Computed values

When Cs2GeBr4 in Cmcm is calculated with r2SCAN+rVV10, the computed bandgap energy is 1.53 eV.
We ran r2SCAN+rVV10 on cesium sulfide in Pnma and found that its computed bandgap energy is 2.79 eV.